Calculated properties

TiSn3O8 in Immm
functional: PET-MAD-S 1.6+D3(BJ) (machine-learned potential)
enthalpy of mixing ΔH_mix from the P42/mnm end members SnO2 and TiO2: 22.86 meV/atom